Calculated properties

According to DFT-HSE06, a pair made of a substitutional Sb impurity and a substitutional Au impurity in elemental silicon (Si) (charge -1, spin 1/2, about Cs symmetry, nucleus: Sb with 3 Si at 2.53 Å and 1 Au at 2.64 Å, part of the defect, 2.64 Å from the atom with the most spin) (remark: the isotropic part lacks core polarization) has an A$_{iso}$(¹²¹Sb) of -92.9 MHz and an anisotropic HFCC A$_{dip}$(¹²¹Sb) (with A∥ = A$_{iso}$ + 2A_dip) of -1.58 MHz.
At the DD-PBE0 on HSE06 geometries level, Sb on Y's site in cubic Y2O3 (Ia-3) (charge -3, spin 1/2, on the Y site with 6 O at a mean 2.28 Å, about C2 symmetry, nucleus: Sb with 2 O at 2.15 to 2.16 Å, part of the defect and with the most spin) (remark: this charge is never the stable one; the isotropic part lacks core polarization) shows an A$_{iso}$(¹²¹Sb) of -430 MHz and an anisotropic HFCC A$_{dip}$(¹²¹Sb) (with A∥ = A$_{iso}$ + 2A_dip) of 410 MHz.
According to DFT-HSE06, a Sb-vacancy complex in germanium (Ge) (at the measured lattice, charge -2, spin 1/2, about Cs symmetry, nucleus: Sb with 3 Ge at 2.64 to 2.65 Å, part of the defect, 3.37 Å from the atom with the most spin) (remark: probably depends on the cell's size; the isotropic part lacks core polarization) has an A$_{iso}$(¹²¹Sb) of -35.5 MHz and an anisotropic HFCC A$_{dip}$(¹²¹Sb) (with A∥ = A$_{iso}$ + 2A_dip) of 0.95 MHz.